Crystal; Space group; Case; experiment; Method; Remark; Result
RuTiP; P-62m, no. 189; -; -; rMS-RPBEl; -; density of states N(E) averaged over approximately E_F ± 0.2 eV 0.701 states/eV per atom
Ru4Pt3; I4/mmm; neutral Pt-on-Ru antisite (site 2 of 2), 35-atom cell, Ru-rich; -; hybrid DFT (HSE06); doubtful: it includes the strain energy of another functional's geometry; energy of formation -0.1 eV
BaCdBiF; -; (100) film, about 9 Å thick (on the ordered crystal's own axes), with Sb for the outermost Bi; -; hybrid DFT (HSE06); -; CBM depth below vacuum 2.0 eV
Li4OBr2 (100) surface; I4/mmm, no. 139; 5.8 Å thick film; -; DFT (r2SCAN); -; CBM depth below vacuum 1.6 eV
InSb5Te9; P3m1, no. 156; neutral antimony vacancy (V_Sb) (site 4 of 5), supercell size: 45 atoms, reference: pure elements; -; r2SCAN+D3(BJ); -; energy of formation 1.7 eV
thortveitite-type indium disilicate; -; silver-for-indium substitution (Ag_In), substituted fraction x = 1/6; -; hybrid DFT (HSE06); -; ΔE_sub 6.2 eV
Zr3SSe5; P31m, no. 157; two-dimensional structure, 2L; -; HSEsol; -; calculated E_g^dir 1.892 eV
Sn2Hg3Rb2S8; P-1, no. 2; -; Sn2Hg3Rb2S8 (monoclinic): density = 4.77 g/cm³ (from X-ray cell); DFT (r2SCAN); -; "D_calc 4.762 g/cm3; mean nearest-neighbour distance 2.538 Å; lattice parameter a 6.777 Å; lattice parameter b 7.998 Å; unit-cell edge length c 9.239 Å; average distance d_avg from Rb to the 9 nearest atoms 3.743 Å"
MgCa3F8; Pm-3m, no. 221; -; -; DFT (r2SCAN); -; harmonic mean of the directional hole effective masses 1.996 mₑ
GaPt2CaSi; Cmme, no. 67; zinc-for-platinum substitution (Zn_Pt) (5-fold site), substituted fraction x = 1/12; -; hybrid DFT (HSE06); doubtful: the cells may differ in a second way, such as a distortion that only some of them made, so their differences needn't come from the stated change; density of states N(E) averaged over approximately E_F ± 0.4 eV 0.335 states/eV per atom
ZnCd3Se2Te2; Amm2, no. 38; neutral zinc vacancy (V_Zn), supercell size: 32 atoms, reference: pure elements; -; DFT-PBEsol; -; energy of formation 2.4 eV
Cu7Ag3 (101) surface; P4/mmm, no. 123; 11.2 Å thick film; -; DFT (LDA); doubtful: it includes the strain energy of another functional's geometry; surface formation energy 1.7 J/m^2
Nb3WCo2; P4/mmm; -; -; DFT (r2SCAN); -; "lattice parameter a 3.167 Å; unit-cell edge length c 9.256 Å; D_calc 10.38 g/cm3; mean nearest-neighbour distance 2.711 Å; average distance d_avg from Nb to the 8 nearest atoms 2.720 Å"
Au2MgCa (11-20) surface; R-3m, no. 166; 4.7 Å thick film; -; hybrid DFT (HSE06); -; vacuum work function 3.0 eV
hR24-tungsten triboride (10-10) surface; R-3m, no. 166; 7.5 Å thick film; -; DFT-PBEsol; -; vacuum work function 5.5 eV
Au3CuPd; Cm, no. 8; -; -; DFT-PBEsol; -; ΔH_f -0.1 eV atom⁻¹
ZnNi6Ta; P-6m2, no. 187; -; -; DFT (r2SCAN); -; "lattice parameter a 5.101 Å; unit-cell edge length c 4.087 Å"
GaLiK2As2; Cmce, no. 64; cadmium-for-gallium substitution (Cd_Ga), substituted fraction x = 1/4; -; DFT (r2SCAN); -; ΔE_sub 0.9 eV
InAl5P6; C222; S substituting for P (next to 3 Al and 1 In), 1 in 12; -; WC; doubtful: it includes the strain energy of another functional's geometry; ΔE_sub 0.2 eV
Ni6V7; R-3m, no. 166; iron-for-vanadium substitution (Fe_V) (6-fold site), substituted fraction x = 1/28; -; r2SCAN+rVV10; -; density of states N(E) averaged over approximately E_F ± 0.4 eV 1.155 states/eV per atom
AgCuB2Se4; I-4, no. 82; -; -; DFT-PBEsol; doubtful: the cell and its end members may not have kept one structure; enthalpy of mixing ΔH_mix from the I-42d end members CuBSe2 and AgBSe2 21.72 meV atom⁻¹
SnPb4S5; C2/m, no. 12; chlorine-for-sulfur substitution (Cl_S) (next to 5 Pb and 1 Sn), substituted fraction x = 1/15; -; r2SCAN+rVV10; doubtful: it includes the strain energy of another functional's geometry; ΔE_sub -0.5 eV
Li6S2Se; I4/mmm, no. 139; -; -; DFT-PBEsol; -; "C13 20.63 GPa; C33 79.12 GPa; C44 31.40 GPa; longitudinal wave speed c_L in a polycrystal 6.182 km/s; transverse wave speed c_T in a polycrystalline solid 3.800 km/s; Θ_D (elastic) 493.9 K"
Cs2AgAuCl6; I4/mmm; (100) surface, 3.6 Å film; -; HISS+SOC; -; calculated band gap E_g 3.2 eV